- Zn2MgO3 in P3m1, +2% (0001) biaxial strain: r2SCAN meta-GGA isotropic average of the lattice thermal conductivity tensor at 300 K 32.50 W/m-K, κ_lat ⊥ c at 300 K 35.81 W/m-K, lattice thermal conductivity κ_L along c at 300 K 25.88 W/m-K, isotopically pure lattice thermal conductivity κ_pure at 300 K, averaged over x, y and z 34.71 W/m-K
- AlAgSe2 in R-3m, in the unit cell of AgAlS2: r2SCAN meta-GGA average nearest-neighbour interatomic distance 2.354 Å, Se-site bond length averaged over the 4 nearest neighbours 2.401 Å